Calculated properties

Calculations on ordered In0.75Al0.25P0.5As0.5 in P3m1, no. 156 with DFT-r2SCAN yield a cell volume per atom of 25.7 A^3/atom.